{"formula": "Ta diffusion along the Σ5 (001) twist grain boundary in fcc Rh", "xc": "PBEsol", "remark": "the same calculation in r2SCAN missed its lab check; may depend on the cell's width", "activation energy difference relative to bulk diffusion, along the easiest direction [eV]": -1.99, "lowest grain-boundary diffusion activation energy relative to bulk, including the segregation energy [eV]": -2.19}
{"formula": "W diffusion along the coincidence interface of Cu(111) with β-Si3N4(0001)", "case": "matched at 9:1 surface cells, rotated by 0°, Si3N4 strained by -0.3% and -0.3%", "xc": "RPBE", "remark": "the same calculation in r2SCAN missed its lab check; an idealized interface; may depend on the cell's width", "activation energy difference relative to bulk diffusion, along the easiest direction [eV]": -0.38, "lowest grain-boundary diffusion activation energy relative to bulk, including the segregation energy [eV]": -1.03}